Computed values

## cubic Y₂O₃ in Ia3̄, yttrium vacancy, Y sublattice position coordinated by 6 O atoms, mean separation 2.28 Å, total spin magnetization 2 μB (charge state +1), 1 μB (charge state 0)
HISS + one-dimensional multiphonon theory with HSE06 coupling results
remark: the carrier changes its orbital on the way; the host also self-traps holes; from an extrapolated curve; such values missed their lab check badly, and real capture can be far faster
direct multiphonon capture cross-section at 300 K (hole capture at charge 0): 6.9e-15 cm²

## Al₆Re in Cmcm, off-center Cl on the Al site, Al 8g site
r²SCAN results
remark: not checked against measurements; a lower pair with a displaced host atom isn't counted
formation energy relative to that of Cl's most stable site (extreme Al-rich limit, where a native defect costs no energy): 1.48 eV
formation energy relative to that of Cl's most stable site (extreme Re-rich limit, where a native defect costs no energy): 0.37 eV
formation energy relative to that of Cl's most stable site (chemical potentials midway between their two extremes): 0.59 eV

## β-Ga₂O₃ in C2/m, carbon at the oxygen position, 3-coordinated O site (2 tetrahedral Ga neighbours), q = -1, spin-polarized with 1 unpaired electron, phonon–free-carrier scattering excluded, N_defect = 1×10²⁰ cm⁻³
PBEsol (partly with r²SCAN force constants) + T-matrix and Boltzmann transport results
remark: the same calculation in r2SCAN missed its lab check on dopants that give free carriers; the defect's scattering is probably a little low; leaves out scattering by the defect's spin or reorientation; the longest shear waves are probably too slow
mean phonon-defect scattering rate (1 THz): 0.11 ns⁻¹

## amorphous gallium-zinc oxide (1:2 Ga:Zn), O atom (bonded to 1 Ga and 3 Zn at 1.93 to 2.07 Å), quenched structure 7, no defects
LAK on r²SCAN geometries results
remark: such values missed their lab check; a learned potential made the glass
quadrupole coupling C_Q of ¹⁷O: -1.39 MHz

## wz-ZnO with Ce and compensating vacancies on 4.17% and 4.17% of the cation lattice sites, respectively, unstressed, disorder represented by a single Zn₄₄Ce₂O₄₈ quasirandom cell
r²SCAN results
remark: not checked against measurements
electromechanical coupling kt²: 5.3 %

## Ru(CH3)Cp(CO)2 adsorbed on Ru(0001) precovered with 7.5 NH per nm², slab area 1.59 × 10⁻¹⁴ cm² per cell
optB88-vdW//rev-vdW-DF2 results
remark: the same calculation in rev-vdW-DF2 missed its lab check on clean surfaces; the layer has a lower arrangement that the search missed
adsorption energy (negative if bound): -2.02 eV

## W at the coincidence interface of Cu(111) with Ti-terminated TiN(111), most stable site, one solute atom per 0.66 nm², matched at 4:3 surface cells, rotated by 30°, TiN strained by -2.4% and -2.4%
r²SCAN results
remark: an idealized interface, with no sites tried inside the TiN
shortest W-Ti distance from the solute: 2.48 Å
shortest W-Cu distance from the solute: 2.50 Å
Bader charge of the W solute: -0.03 e
Hirshfeld magnetic moment of the W solute: 0.00 μB
Voronoi volume of the W solute: 13.1 Å³

## CO₂ adsorbed on Rh(211) with a precoverage of 5.6 CO nm⁻², slab area 1.07 × 10⁻¹⁴ cm² per cell
rev-vdW-DF2 results
remark: this method missed its lab check on clean surfaces; it binds differently on the clean surface
change in adsorption energy from the clean surface (positive if weaker): 0.37 eV

## WSi₂ in I4/mmm, Si-rich by 0.2 at.%
r²SCAN + dilute-defect thermodynamics results
remark: this method missed its lab check on diffusion in compounds; uses lower magnetic states in which it wasn't relaxed; may not be converged with the cell's size
effective activation energy at 300 °C of diffusion by the W antisite-vacancy pair, formation plus migration (in the basal plane): 10.67 eV

## a single Y adatom on Au(111)
r²SCAN+rVV10 results
distance to the nearest Au atom (at its lowest site): 2.68 Å
height above the clean surface's outermost atom (at its lowest site): 1.86 Å
Bader charge (at its lowest site): 1.71 e
magnitude of its Hirshfeld spin moment (at its lowest site): 0.00 μB
energy in the hcp hollow less that in the fcc hollow: -0.067 eV

## HfZrO₄ in Pc, fluorine-fluorine pair (F_O–F_O), polar orthorhombic phase, Hf and Zr in alternate (001) planes, charge -1, spin 1/2, on the O site with 1 Hf and 2 Zr at a mean 2.11 Å and the O site with 1 Hf and 2 Zr at a mean 2.11 Å, about C1 symmetry, nucleus: F with 1 Hf at 2.19 Å, 2 Zr at 2.20 to 2.34 Å and 1 O at 2.49 Å, part of the defect, 2.2 Å from the atom with the most spin
r²SCAN on HSE06 geometries results
remark: this charge is never the stable one; in a test radical the isotropic part was over 25% off the all-electron value
isotropic ¹⁹F hyperfine coupling a: 64.7 MHz
axial ¹⁹F hyperfine coupling b (A∥ = a + 2b): 32.1 MHz

## AlN, nickel at the aluminum position, charge 0, spin 3/2, about C3v symmetry, nucleus: Al with 4 N at 1.88 to 1.90 Å, 3.11 Å from the atom with the most spin, mean of 6 alike
DD-PBE0 on HSE06 geometries results
remark: the isotropic part lacks core polarization
isotropic ²⁷Al hyperfine coupling a: 0.71 MHz
axial ²⁷Al hyperfine coupling b (A∥ = a + 2b): 0.59 MHz

## near-interface V_O for SiO₂ on polar 4H-SiC faces, model 3, 3.2 Å into the a-SiO₂ from interface 1, (0001) Si face of 4H-SiC in contact with SiO₂, bonded to 2 Si
HSE results
remark: one site in one model; one charge is only metastable; this method missed its lab check
transition level above valence band of 4H-SiC (+1/0): -0.75 eV
transition level below conduction band of 4H-SiC (+1/0): 3.88 eV
transition level above valence band of amorphous SiO2 (+1/0): 1.87 eV
transition level below conduction band of amorphous SiO2 (+1/0): 5.61 eV
transition level above valence band of 4H-SiC (0/-1): 5.67 eV
transition level below conduction band of 4H-SiC (0/-1): -2.53 eV

## the reaction MoOCl3* → MoOCl2* + Cl* on Mo(110) precovered with 10.7 H per nm², 1.12 nm² cell
harmonic transition-state theory on rev-vdW-DF2 results
remark: this method missed its lab check on clean surfaces' barriers; it may split as it lands; the barrier may be too low, as DFT didn't follow the whole path; may be too fast, as any rise to the separated fragments isn't counted
log10 of the forward rate constant in s⁻¹ (200 °C): 10.0
log10 of the forward rate constant in s⁻¹ (300 °C): 10.6
log10 of the forward rate constant in s⁻¹ (400 °C): 10.9

## aqueous conversion of [WF2(OH)2(H2O)2] (distorted octahedral, triplet) to [WF2(OH)2(H2O)] (trigonal bipyramidal, triplet), water in the balanced reaction taken as liquid
LC-ωPBE-D3(BJ)/SMD//B3LYP-D4 with no outer waters results
remark: not checked against measurements
standard Gibbs energy change at 25 °C: 16.0 kJ/mol

## glassy As₂Se₃, reaction As-Se + H2 → As-H + H-Se of one molecule with one As-Se bond, at one 2.46 Å bond picked as typical, with the attacked As bonded to 3 Se, and the leaving Se to 1 Se and 1 As at an angle of 108° to the bond
transition-state theory on r²SCAN+rVV10 results
remark: not checked against measurements; a learned potential made the glass; other bonds change too; no tunnelling or back reaction
log10 of the prefactor in s⁻¹ (including the zero-point term, 900 °C): 12.5

## clean Co(0001), surface Co atom (bonded to 9 Co, and to Cl of the adsorbate; 0.1 Å above the adsorbate-free surface's top heavy atom; one of 4 alike) beside intact adsorbed WCl5, surface coverage 1.19 nm⁻²
RPBE ΔSCF on r²SCAN+rVV10 geometries results
remark: its lab check passed, but had no case like this; about the mean of a spin-split line
core-level Co 2p3/2 binding-energy shift (relative to the substrate's own line): -0.24 eV

## gaseous GaI, name: gallium monoiodide
binary-encounter-Bethe (BEB) theory on G0W0 levels//ωB97X-D3(BJ) results
remark: this method missed its lab check
peak total electron-impact ionization cross section: 9.54 Å²

## bilayer of GaSe-type In2SSe (S-In-In-Se from the bottom) on InSe in AbbA CbbC stacking, atomic planes listed from the bottom, A/B/C for anions, layers strained to share one in-plane unit cell
r²SCAN+rVV10 results
remark: not checked against measurements
valence band maximum relative to the vacuum above (at 0.15 of the way from Γ to K): -5.917 eV
share of the valence band maximum on layer 1 from the bottom: 58 %
share of the valence band maximum on layer 2 from the bottom: 42 %
conduction band minimum relative to the vacuum above (at Γ): -4.401 eV
share of the conduction band minimum on layer 1 from the bottom: 23 %
share of the conduction band minimum on layer 2 from the bottom: 77 %

## Si2Cl6 adsorbed on bare Pt(111), coverage 0.94 per nm², intact
r²SCAN+rVV10 results
remark: at best metastable, as a reacted form is lower in r2SCAN+rVV10
shortest nonbonded distance from adsorbate Cl to surface Pt: 3.12 Å
largest change in Si-Si bond length on adsorption: 0.037 Å
largest change in Si-Cl bond length on adsorption: 0.007 Å

## amorphous gallium-zinc oxide (1:5 Ga:Zn), 78 O atoms, quenched structure 4, no defects
r²SCAN results
remark: not checked against measurements; a learned potential made the glass
standard deviation over atoms of the initial-state O 1s shift: 0.31 eV
lowest initial-state O 1s binding-energy shift (relative to their mean): -0.52 eV
highest initial-state O 1s binding-energy shift (relative to their mean): 0.91 eV

## diffusion of the pair of substitutional S and a vacancy on Ni sites along the (101) twin boundary in MnP-type NiSi
GGA-PBEsol results
remark: not checked against measurements; a lower path may exist
migration barrier (along [010]): 1.94 eV
migration barrier (along [-101]): 2.02 eV
migration barrier in the easiest direction minus the bulk's: -0.03 eV
migration barrier in the easiest direction minus the bulk's, plus the segregation energy: -1.69 eV

## monoclinic HfO₂(001) bearing 7.6 bridging OH per nm² (hydroxylated), reaction O-H* + O-InMe2* → (O)2InMe* + CH4 (later ligand exchange; following O-H* + InMe3 → O-InMe2* + CH4; the grafted In is bonded to two O of the surface), simulation box cross-sectional area: 1.06 nm2
HSE06-D3(BJ)//r²SCAN+rVV10 results
remark: not checked against measurements
reaction energy (to the separated products): 0.01 eV
reaction energy (to the adsorbed products, before desorption): -0.25 eV
desorption energy of the gaseous product: 0.26 eV

## the reaction N2O* → NO* + N* on Ir(111) precovered with 1.9 (EtCp) per nm², 1.61 nm² cell
harmonic transition-state theory on rev-vdW-DF2 results
remark: this method missed its lab check on clean surfaces' barriers; the layer rearranges into a lower form than its reference
log10 of the backward rate constant in s⁻¹ (300 °C, per site at unit coverages): -0.8